First-principles data

At the r2SCAN+rVV10 level, the reaction Br* + H* → HBr(g) (recombinative desorption) at facing atoms of two dimer rows (Si-Br and Si-H) on otherwise clean Si(001)-2×1 (2.36 nm² cell) (remark: a state with two lone dangling bonds may have a lower, spin-polarized form) shows a zero-point correction to the reaction energy (to the separated products) of -0.09 eV.